Calculated properties

We ran PBE0-D3(BJ)//ωB97X-D3(BJ) on the gas-phase ion-pair formation e⁻ + RhMeF2 → RhMeF⁺ + F⁻ + e⁻ (remark: not checked against measurements) and found that its thermochemical threshold energy at 0 K is 9.62 eV. When the transition state in the aqueous cleavage of the Zr-O bond of ZrF3-OZr(OH)3 (a cluster model of ZrO2) by water (3 further explicit waters, in pure water, hydrolysis; at this point: Zr-O breaks) is calculated with ωB97M-V/SMD//B3LYP-D4, the Zr-O Wiberg bond order (bond to the leaving group) is 0.10, the intrinsic atomic orbital charge on the central Zr is 1.88 e and the intrinsic atomic orbital charge on the leaving O is -0.83 e. We ran r²SCAN+rVV10 on a slab model of the tetragonal HfO2 (101) surface (P42/nmc, free-standing, 6 cation layers) (orientation given for a 3.6 × 3.6 × 5.2 Å bulk cell, uncapped, scandium doping in the outermost cation plane, 2 Sc in place of Hf with 1 oxygen vacancy per 45 Å² cell) (remark: not checked against measurements; includes the doped film's leaving its phase) and found that its mean effective coordination number of Sc is 5.5, its mean bond length of Sc is 2.149 Å, its mean Bader charge of Sc is 2.12 e, its shortest distance from Sc to Sc is 3.49 Å, its shortest distance from Sc to O vacancy is 2.35 Å and its mean change in the bond vectors far from the dopants is 0.49 Å. When the aqueous cleavage of the Si-Si bond of SiH(OSiH3)2-SiH3 (a cluster model of silicon's native oxide) by F⁻ (microsolvated by 3 extra waters, 1 mol/L etchant, associative route) is calculated with ωB97M-V/SMD//B3LYP-D4 (remark: this method missed its lab check), the electronic energy of the fourth transition state relative to the separated reactants (H transfer) is -22.5 kJ/mol and the electronic energy of the product complex relative to the separated reactants is -169.0 kJ/mol. When hcp-Ru STGB (10-11)[1-210] with Cu solute (replacing the least crowded ruthenium atom, one solute atom for every 0.66 nm²) is calculated with r²SCAN (remark: this method missed its lab check), the segregation energy from a substitutional site in bulk Ru (negative if bound) is -0.04 eV. We ran PBE0-D3(BJ)//ωB97X-D3(BJ) on the gas-phase oxidative addition IrCp(CO) + SiH2Cl2 → IrH(SiHCl2)Cp(CO) (remark: the same calculation in ωB97M-V missed its lab check on transition metals' reaction enthalpies; strong spin-orbit coupling is left out) and found that its reaction enthalpy at 298 K is -325.5 kJ/mol. We ran HSE06 on the point defect W_i in Si (remark: a lower state may be missing; this method missed its lab check on levels) and found that its emission width at 300 K (electron capture at charge +1) is 0.18 eV. We ran ωB97M-V/SMD//B3LYP-D4 on the NH3-aided breaking of the Si-Si bond by H2O under aqueous conditions in silicon modeled as the cluster Si(OH)3-SiH3 (microsolvated by 3 extra waters, 1 mol/L etchant, associative route) (remark: this method missed its lab check) and found that its electronic energy of the product complex relative to the separated reactants is -150.4 kJ/mol.